DFT results

Formula  Space group  Case  Method  Result
TiSnS3Se  Pm  -  r2SCAN+D3(BJ)  effective mass of electrons 0.97 m_e
InAlPAs  I2₁2₁2₁  Sn-for-Al substitution (SnAl), substitution level 1/8  r2SCAN+D3(BJ)-ATM  ΔE_sub 2.20 eV
Co₃Al intermetallic  P-6m2  (11-20) slab, 3.8 Å thick film  DFT-PBEsol  surface energy σ 2.46 J m-2
MgGeN2  I-42d  (110) surface, 10.0 Å film  DFT-HSE06  ionization potential 6.09 eV